DFT results

## substitutional Mn on the Si site at the Si-terminated CoSi2(111)/Ta-terminated WC-type TaN(0001) coincidence interface, 1 solute per 0.86 nm², 7:12 surface unit cell match, twist angle 10.9°, TaN strain -2.2% and -2.2%
RPBE results
remark: not checked against measurements; an idealized interface, with no sites tried inside the TaN
lowest segregation energy, referenced to a substitutional site in bulk CoSi2 (negative values favour segregation): -0.18 eV